Compound & Symmetry & Case & Functional & Remark & Result \\
\hline
L12-ordered Fe$_{3}$Pd & - & at 3 GPa, started as P4/mmm & LAK & - & density of states within about 0.2 eV of the Fermi level 0.872 states/eV per atom; mean Fermi velocity 3.134 10⁵ m/s; spin polarisation near the Fermi level -72.84 %; largest spin moment on one atom 3.060 μB \\
ordered HfGa$_{0.5}$Al$_{0.5}$ & No. 65 & - & DFT-PBE & - & density of states within about 0.2 eV of the Fermi level 0.718 states/eV per atom; mean Fermi velocity 4.457 10⁵ m/s; shear modulus (Hill average) 58.69 GPa; Young's modulus (Hill average) 149.8 GPa; Poisson's ratio (Hill average) 0.276; longitudinal speed of sound in a polycrystal 4.330 km/s \\
Pb2CGe & Cm & - & DFT-PBE & - & density of states within about 0.2 eV of the Fermi level 0.193 states/eV per atom \\
ZrTaSi & No. 46 & - & DFT-r2SCAN & - & density of states within about 0.2 eV of the Fermi level 0.512 states/eV per atom \\
VO$_{2}$ & No. 225 & at 6 GPa & DFT-PBEsol & - & density of states within about 0.2 eV of the Fermi level 0.628 states/eV per atom; mean Fermi velocity 1.520 10⁵ m/s; spin polarisation near the Fermi level 100 %; largest spin moment on one atom 1.105 μB \\
YZnIn & No. 74 & +3% uniaxial strain along [010] & DFT-r2SCAN & - & density of states within about 0.2 eV of the Fermi level 0.663 states/eV per atom \\
PtPd$_{2}$Ni$_{3}$Si$_{3}$ & No. 38 & +1.6% biaxial strain in the (010) plane, other dimensions held & DFT-PBE & - & density of states within about 0.2 eV of the Fermi level 0.266 states/eV per atom; energy relative to the unstrained cell 7.849 meV/atom; mean in-plane stress, positive in tension 5.986 GPa \\
ZrN & No. 194 & - & RPBE & - & density of states within about 0.2 eV of the Fermi level 0.264 states/eV per atom \\
Fe$_{2}$NiSi & No. 216 & at 20 GPa & DFT (LDA) & - & density of states within about 0.2 eV of the Fermi level 1.143 states/eV per atom; mean Fermi velocity 2.326 10⁵ m/s; spin polarisation near the Fermi level -45.55 %; largest spin moment on one atom 2.133 μB \\
ordered Ta$_{0.5}$Nb$_{0.5}$N & No. 25 & +3% biaxial strain in the (001) plane, other dimensions held & DFT-PBE & doubtful & density of states within about 0.2 eV of the Fermi level 0.047 states/eV per atom \\
Sr$_{2}$RuTaO$_{6}$ & No. 123 & - & DFT-PBEsol & - & density of states within about 0.2 eV of the Fermi level 0.269 states/eV per atom; spin polarisation near the Fermi level -33.53 %; largest spin moment on one atom 0.587 μB \\
rock-salt ZrAs & - & - & DFT-PBEsol & - & density of states within about 0.2 eV of the Fermi level 0.495 states/eV per atom; mean Fermi velocity 7.373 10⁵ m/s \\
HfSi$_{3}$C$_{2}$Ge$_{2}$ & No. 156 & - & DFT-PBE & - & density of states within about 0.2 eV of the Fermi level 0.276 states/eV per atom \\
Na & Im-3m & - & WC & - & density of states within about 0.2 eV of the Fermi level 0.459 states/eV per atom; mean Fermi velocity 10.68 10⁵ m/s \\
GeBiInS$_{4}$ & No. 119 & - & DFT-PBE & - & density of states within about 0.2 eV of the Fermi level 0.118 states/eV per atom \\
BiSe$_{3}$ & No. 123 & on the lattice of AuSe3 & PBE+D4 & - & density of states within about 0.2 eV of the Fermi level 0.483 states/eV per atom; elastic constant C11 268.3 GPa; elastic constant C12 69.50 GPa; elastic constant C13 74.63 GPa; elastic constant C33 220.6 GPa; elastic constant C44 -2.89 GPa \\
ordered Hf$_{0.5}$Zr$_{0.5}$TaSi$_{2}$ & No. 47 & - & DFT-r2SCAN & - & density of states within about 0.2 eV of the Fermi level 0.409 states/eV per atom \\
Ga2BiCl & P-6m2 & - & DFT-PBE & - & density of states within about 0.2 eV of the Fermi level 0.288 states/eV per atom \\
KNaSn$_{7}$ & No. 156 & - & r2SCAN+SOC & doubtful & density of states within about 0.2 eV of the Fermi level 0.290 states/eV per atom \\
HfVSe$_{4}$ & No. 10 & - & r2SCAN+rVV10 & - & density of states within about 0.2 eV of the Fermi level 0.346 states/eV per atom; spin polarisation near the Fermi level 64.32 %; largest spin moment on one atom 1.474 μB \\
ordered Ge$_{0.875}$Si$_{0.125}$ & No. 8 & - & GFN1-xTB (tight binding) & - & density of states within about 0.2 eV of the Fermi level 0.042 states/eV per atom \\
NbC & No. 216 & +0.75% uniaxial strain along [111] & DFT-r2SCAN & - & density of states within about 0.2 eV of the Fermi level 0.446 states/eV per atom; mean Fermi velocity 5.806 10⁵ m/s; energy relative to the unstrained cell 0.521 meV/atom; uniaxial stress, positive in tension 1.635 GPa \\
Ti2ZrTaSi4 & Pm & - & DFT-PBEsol & - & density of states within about 0.2 eV of the Fermi level 0.461 states/eV per atom \\
ordered Ba$_{0.5}$Sr$_{0.5}$NbO$_{3}$ & No. 123 & - & DFT-PBE & - & density of states within about 0.2 eV of the Fermi level 0.264 states/eV per atom \\